DFT results

DFT (r2SCAN) gives a Ga atom (bonded to 4 O; to 5 O without the defect; 2.35 Å from the defect) at an O vacancy (charge 0; the missing O was bonded to 4 Ga; nearest metals Ga at 1.3 Å, Ga at 1.6 Å, Ga at 2.3 Å, Ga at 2.3 Å and Ga at 3.4 Å) in In-Ga-O in the amorphous phase (In:Ga at. ratio 1:5) (remark: not checked against measurements; a learned potential made the glass; with the core hole its sign may differ) an initial-state ΔBE(Ga 1s) vs. the Ga mean in the defect-free film of -0.04 eV and an initial-state gallium 1s core-electron binding energy minus that of the same atom without the defect of 0.46 eV. DFT (r2SCAN) gives a Ga atom (bonded to 4 O; 2.46 Å from the defect) at interstitial H (charge -1; as a hydroxyl; nearest metals Ga at 2.4 Å, Ga at 2.5 Å, Ga at 2.5 Å, Ga at 2.8 Å and In at 2.9 Å) in amorphous In-Ga oxide (In:Ga = 1:1) (remark: not checked against measurements; a learned potential made the glass; it may ionize in a larger cell; metals trap two of the electrons, and in HSE06 such forms are almost never as stable as charge +1; includes a lasting rearrangement of the glass; without the cell's charged background, about 0.2 eV higher per unit of positive charge; with the core hole its sign may differ) an initial-state ΔBE(Ga 1s) vs. the Ga mean in the defect-free film of -0.09 eV and an initial-state gallium 1s core-electron binding energy minus that of the same atom without the defect of 0.02 eV. DFT (r2SCAN) gives a Ga atom (bonded to 5 O; 3.21 Å from the defect) at an O vacancy (charge +2; the missing O was bonded to 2 In and 1 Zn; nearest metals In at 2.2 Å, Zn at 2.3 Å, In at 2.4 Å, Ga at 3.2 Å and In at 3.5 Å) in amorphous InGaZnO4 of low density (4.75 g/cm³) (remark: not checked against measurements; a learned potential made the glass; includes a lasting rearrangement of the glass; without the cell's charged background, about 0.2 eV higher per unit of positive charge; with the core hole its sign may differ) an initial-state ΔBE(Ga 1s) vs. the Ga mean in the defect-free film of 0.45 eV and an initial-state gallium 1s core-electron binding energy minus that of the same atom without the defect of 0.31 eV. DFT (r2SCAN) predicts that a Ga atom (bonded to 5 O; 2.44 Å from the defect) at an O vacancy holding two H (charge +2; as one H on metal and a hydroxyl; the missing O was bonded to 4 In; nearest metals In at 2.0 Å, In at 2.3 Å, In at 2.4 Å, In at 2.7 Å and In at 3.6 Å) in amorphous In-Ga-Zn oxide (In:Ga:Zn = 2:1:1) (remark: not checked against measurements; a learned potential made the glass; without the cell's charged background, about 0.2 eV higher per unit of positive charge; with the core hole its sign may differ) has an initial-state ΔBE(Ga 1s) vs. the Ga mean in the defect-free film of 0.24 eV and an initial-state gallium 1s core-electron binding energy minus that of the same atom without the defect of 0.60 eV. DFT (r2SCAN) gives a Ga atom (bonded to 5 O; to 4 O without the defect; 3.87 Å from the defect) at interstitial H (charge -1; as H on metal; nearest metals In at 1.8 Å, In at 1.9 Å, Ga at 2.8 Å, Ga at 3.0 Å and Ga at 3.7 Å) in amorphous In-Ga oxide (In:Ga = 3:1) (remark: not checked against measurements; a learned potential made the glass; usually not the lowest form at this charge; without the cell's charged background, about 0.2 eV higher per unit of positive charge; with the core hole its sign may differ) an initial-state ΔBE(Ga 1s) vs. the Ga mean in the defect-free film of -0.23 eV and an initial-state gallium 1s core-electron binding energy minus that of the same atom without the defect of -0.14 eV. DFT (r2SCAN) gives a Ga atom (bonded to 4 O; 3.01 Å from the defect) at an O vacancy holding one H (charge +1; as H on metal; the missing O was bonded to 2 In and 1 Ga; nearest metals Ga at 1.9 Å, In at 2.2 Å, In at 2.4 Å, Ga at 3.0 Å and Ga at 3.4 Å) in In-Ga-O in the amorphous phase (In:Ga at. ratio 1:2) (remark: not checked against measurements; a learned potential made the glass; without the cell's charged background, about 0.2 eV higher per unit of positive charge; with the core hole its sign may differ) an initial-state ΔBE(Ga 1s) vs. the Ga mean in the defect-free film of 0.32 eV and an initial-state gallium 1s core-electron binding energy minus that of the same atom without the defect of 0.18 eV. DFT (r2SCAN) predicts that a Ga atom (bonded to 4 O; 2.83 Å from the defect) at an O vacancy holding one H (charge +1; as H on metal; the missing O was bonded to 1 In, 1 Ga and 1 Zn; nearest metals Ga at 1.8 Å, In at 2.1 Å, Zn at 2.5 Å, Ga at 2.8 Å and Zn at 3.4 Å) in amorphous oxide with a metal composition of In:Ga:Zn = 1:2:1 (remark: not checked against measurements; a learned potential made the glass; without the cell's charged background, about 0.2 eV higher per unit of positive charge; with the core hole its sign may differ) has an initial-state ΔBE(Ga 1s) vs. the Ga mean in the defect-free film of 0.09 eV and an initial-state gallium 1s core-electron binding energy minus that of the same atom without the defect of 0.02 eV. DFT (r2SCAN) predicts that a Ga atom (bonded to 4 O; 3.51 Å from the defect) at interstitial H (charge -1; as a hydroxyl; nearest metals Ga at 2.4 Å, Ga at 2.4 Å, Ga at 2.8 Å, Ga at 3.2 Å and Ga at 3.4 Å) in amorphous Ga2O3 (a-Ga2O3) (remark: not checked against measurements; a learned potential made the glass; metals trap two of the electrons, and in HSE06 such forms are almost never as stable as charge +1; includes a lasting rearrangement of the glass; without the cell's charged background, about 0.2 eV higher per unit of positive charge; with the core hole its sign may differ) has an initial-state ΔBE(Ga 1s) vs. the Ga mean in the defect-free film of 0.01 eV and an initial-state gallium 1s core-electron binding energy minus that of the same atom without the defect of -0.47 eV. DFT (r2SCAN) gives a Ga atom (bonded to 5 O; 2.85 Å from the defect) at interstitial H (charge -1; as a hydroxyl; nearest metals Zn at 2.5 Å, Ga at 2.9 Å, In at 2.9 Å, Ga at 2.9 Å and In at 3.0 Å) in amorphous oxide with a metal composition of In:Ga:Zn = 3:1:2 (remark: not checked against measurements; a learned potential made the glass; it may ionize in a larger cell; metals trap two of the electrons, and in HSE06 such forms are almost never as stable as charge +1; without the cell's charged background, about 0.2 eV higher per unit of positive charge; with the core hole its sign may differ) an initial-state ΔBE(Ga 1s) vs. the Ga mean in the defect-free film of 0.68 eV and an initial-state gallium 1s core-electron binding energy minus that of the same atom without the defect of 0.49 eV. DFT (r2SCAN) predicts that a Ga atom (bonded to 4 O; 2.70 Å from the defect) at interstitial H (charge -1; as H on metal; nearest metals Ga at 1.6 Å, Zn at 1.9 Å, Zn at 2.6 Å, Ga at 2.7 Å and Ga at 3.1 Å) in amorphous In-Ga-Zn oxide (In:Ga:Zn = 1:3:6) (remark: not checked against measurements; a learned potential made the glass; usually not the lowest form at this charge; without the cell's charged background, about 0.2 eV higher per unit of positive charge; with the core hole its sign may differ) has an initial-state ΔBE(Ga 1s) vs. the Ga mean in the defect-free film of -0.37 eV and an initial-state gallium 1s core-electron binding energy minus that of the same atom without the defect of -0.33 eV. DFT (r2SCAN) predicts that a Ga atom (bonded to 4 O; 3.73 Å from the defect) at an O vacancy (charge +2; the missing O was bonded to 1 In, 1 Ga and 2 Zn; nearest metals Ga at 2.0 Å, Zn at 2.1 Å, Zn at 2.6 Å, In at 2.7 Å and Zn at 3.2 Å) in amorphous In-Ga-Zn oxide (In:Ga:Zn = 1:1:4) (remark: not checked against measurements; a learned potential made the glass; includes a lasting rearrangement of the glass; without the cell's charged background, about 0.2 eV higher per unit of positive charge; with the core hole its sign may differ) has an initial-state ΔBE(Ga 1s) vs. the Ga mean in the defect-free film of 0.37 eV and an initial-state gallium 1s core-electron binding energy minus that of the same atom without the defect of -0.03 eV. DFT (r2SCAN) gives a Ga atom (bonded to 4 O; 3.24 Å from the defect) at an O vacancy (charge +2; the missing O was bonded to 1 In, 1 Ga and 1 Zn; nearest metals Zn at 2.4 Å, In at 2.9 Å, Ga at 3.2 Å, Ga at 3.3 Å and Ga at 3.4 Å) in amorphous oxide with a metal composition of In:Ga:Zn = 1:3:2 (remark: not checked against measurements; a learned potential made the glass; without the cell's charged background, about 0.2 eV higher per unit of positive charge; with the core hole its sign may differ) an initial-state ΔBE(Ga 1s) vs. the Ga mean in the defect-free film of 0.20 eV and an initial-state gallium 1s core-electron binding energy minus that of the same atom without the defect of 0.50 eV. DFT (r2SCAN) gives a Ga atom (bonded to 4 O; 3.33 Å from the defect) at interstitial H (charge +1; as a hydroxyl; nearest metals Ga at 2.3 Å, Ga at 2.5 Å, In at 2.7 Å, In at 3.1 Å and In at 3.3 Å) in In-Ga-O in the amorphous phase (In:Ga at. ratio 2:1) (remark: not checked against measurements; a learned potential made the glass; includes a lasting rearrangement of the glass; without the cell's charged background, about 0.2 eV higher per unit of positive charge; with the core hole its sign may differ) an initial-state ΔBE(Ga 1s) vs. the Ga mean in the defect-free film of -0.44 eV and an initial-state gallium 1s core-electron binding energy minus that of the same atom without the defect of -0.16 eV. DFT (r2SCAN) gives a Ga atom (neighbours O at 1.82, 1.86 and 1.94 Å; H at 1.56 Å; nearest metal Ga at 3.02 Å; 1.56 Å from the defect) at an O vacancy holding one H (charge +1; as H on metal; the missing O was bonded to 3 Ga; nearest metals Ga at 1.8 Å, Ga at 2.3 Å, Ga at 2.8 Å, Ga at 3.0 Å and Ga at 3.1 Å) in amorphous oxide with a metal composition of In:Ga:Zn = 1:4:1 (remark: not checked against measurements; a learned potential made the glass; without the cell's charged background, about 0.2 eV higher per unit of positive charge; with the core hole its sign may differ) an initial-state ΔBE(Ga 1s) vs. the Ga mean in the defect-free film of 0.19 eV and an initial-state gallium 1s core-electron binding energy minus that of the same atom without the defect of -0.05 eV. DFT (r2SCAN) gives a Ga atom (bonded to 4 O; 3.03 Å from the defect) at an O vacancy holding one H (charge +1; as H on metal; the missing O was bonded to 2 Ga and 1 Zn; nearest metals Ga at 1.7 Å, Zn at 1.8 Å, Ga at 3.0 Å, Zn at 3.5 Å and Zn at 3.5 Å) in Ga-Zn-O in the amorphous phase (Ga:Zn at. ratio 1:5) (remark: not checked against measurements; a learned potential made the glass; includes a lasting rearrangement of the glass; without the cell's charged background, about 0.2 eV higher per unit of positive charge; with the core hole its sign may differ) an initial-state ΔBE(Ga 1s) vs. the Ga mean in the defect-free film of -0.04 eV and an initial-state gallium 1s core-electron binding energy minus that of the same atom without the defect of -0.07 eV. DFT (r2SCAN) gives a Ga atom (bonded to 4 O; 2.32 Å from the defect) at an O vacancy holding one H (charge +1; as H on metal; the missing O was bonded to 3 Ga; nearest metals Ga at 1.8 Å, Ga at 2.0 Å, Ga at 2.3 Å, Ga at 3.3 Å and Zn at 3.4 Å) in amorphous Ga-Zn oxide (Ga:Zn = 2:1) (remark: not checked against measurements; a learned potential made the glass; without the cell's charged background, about 0.2 eV higher per unit of positive charge; with the core hole its sign may differ) an initial-state ΔBE(Ga 1s) vs. the Ga mean in the defect-free film of 1.32 eV and an initial-state gallium 1s core-electron binding energy minus that of the same atom without the defect of 0.57 eV. DFT (r2SCAN) gives a Ga atom (bonded to 4 O; to 5 O without the defect; 2.52 Å from the defect) at interstitial H (charge -1; as a hydroxyl; nearest metals Zn at 2.5 Å, Ga at 2.5 Å, Zn at 2.5 Å, In at 2.6 Å and In at 2.8 Å) in amorphous oxide with a metal composition of In:Ga:Zn = 3:1:1 (remark: not checked against measurements; a learned potential made the glass; it may ionize in a larger cell; metals trap two of the electrons, and in HSE06 such forms are almost never as stable as charge +1; includes a lasting rearrangement of the glass; without the cell's charged background, about 0.2 eV higher per unit of positive charge; with the core hole its sign may differ) an initial-state ΔBE(Ga 1s) vs. the Ga mean in the defect-free film of 0.20 eV and an initial-state gallium 1s core-electron binding energy minus that of the same atom without the defect of 0.14 eV. DFT (r2SCAN) predicts that a Ga atom (bonded to 6 O; 2.38 Å from the defect) at interstitial H (charge -1; as a hydroxyl; nearest metals Ga at 2.4 Å, Zn at 2.6 Å, In at 2.7 Å, Ga at 2.8 Å and In at 2.9 Å) in amorphous In-Ga-Zn oxide (In:Ga:Zn = 3:2:1) (remark: not checked against measurements; a learned potential made the glass; it may ionize in a larger cell; metals trap two of the electrons, and in HSE06 such forms are almost never as stable as charge +1; without the cell's charged background, about 0.2 eV higher per unit of positive charge; with the core hole its sign may differ) has an initial-state ΔBE(Ga 1s) vs. the Ga mean in the defect-free film of -0.03 eV and an initial-state gallium 1s core-electron binding energy minus that of the same atom without the defect of 0.24 eV. DFT (r2SCAN) gives a Ga atom (bonded to 5 O; 2.95 Å from the defect) at an O vacancy holding two H (charge 0; as two H on metals; the missing O was bonded to 3 In and 1 Zn; nearest metals Zn at 2.1 Å, In at 2.2 Å, In at 2.3 Å, In at 2.5 Å and Zn at 3.1 Å) in amorphous oxide with a metal composition of In:Ga:Zn = 4:2:3 (remark: not checked against measurements; a learned potential made the glass; with the core hole its sign may differ) an initial-state ΔBE(Ga 1s) vs. the Ga mean in the defect-free film of 0.36 eV and an initial-state gallium 1s core-electron binding energy minus that of the same atom without the defect of 0.19 eV. DFT (r2SCAN) predicts that a Ga atom (with a share of the trapped electrons; neighbours O at 1.82, 1.92 and 1.96 Å; nearest metal Zn at 2.43 Å; 1.38 Å from the defect) at an O vacancy (charge 0; the missing O was bonded to 2 Ga and 1 Zn; nearest metals Ga at 1.4 Å, Zn at 1.8 Å, Ga at 2.1 Å, Ga at 3.3 Å and Zn at 3.3 Å) in Ga-Zn-O in the amorphous phase (Ga:Zn at. ratio 1:1) (remark: not checked against measurements; a learned potential made the glass; with the core hole its sign may differ) has an initial-state ΔBE(Ga 1s) vs. the Ga mean in the defect-free film of -0.01 eV and an initial-state gallium 1s core-electron binding energy minus that of the same atom without the defect of 0.06 eV. DFT (r2SCAN) predicts that a Ga atom (bonded to 5 O; 3.88 Å from the defect) at interstitial H (charge -1; as H on metal; nearest metals Zn at 1.7 Å, Zn at 1.7 Å, Zn at 2.6 Å, Ga at 2.6 Å and Zn at 3.4 Å) in Ga-Zn-O in the amorphous phase (Ga:Zn at. ratio 1:2) (remark: not checked against measurements; a learned potential made the glass; usually not the lowest form at this charge; without the cell's charged background, about 0.2 eV higher per unit of positive charge; with the core hole its sign may differ) has an initial-state ΔBE(Ga 1s) vs. the Ga mean in the defect-free film of 0.42 eV and an initial-state gallium 1s core-electron binding energy minus that of the same atom without the defect of -0.03 eV. DFT (r2SCAN) gives a Ga atom (neighbours O at 1.86, 1.87 and 1.88 Å; H at 1.55 Å; nearest metal Ga at 2.81 Å; 1.55 Å from the defect) at an O vacancy holding one H (charge +1; as H on metal; the missing O was bonded to 3 Ga; nearest metals Ga at 2.0 Å, Ga at 2.4 Å, Ga at 2.5 Å, Ga at 3.1 Å and Zn at 3.5 Å) in Ga-Zn-O in the amorphous phase (Ga:Zn at. ratio 5:1) (remark: not checked against measurements; a learned potential made the glass; without the cell's charged background, about 0.2 eV higher per unit of positive charge; with the core hole its sign may differ) an initial-state ΔBE(Ga 1s) vs. the Ga mean in the defect-free film of 0.01 eV and an initial-state gallium 1s core-electron binding energy minus that of the same atom without the defect of -0.18 eV.